DFT results

At the r2SCAN+rVV10 level, Hf(NO3)4 adsorbed on a full inhibitor layer of acetylacetone (enol) (bound by Hacac + NH2* → C5H7O2* + NH3; 3.4 per nm²) on amorphous Si3N4 with 4.3 NH2 and 4.3 NH per nm² (1.16 nm² cell) (remark: one patch of a glass that a learned potential made; the slab has a lower form) shows a shortest distance from the molecule's Hf to an inhibitor's O of 2.10 angstrom, a height of the precursor's Hf relative to the undisturbed layer's topmost non-H atom of 1.8 angstrom and a net QTAIM (Bader) charge of the adsorbed species of -0.16 e.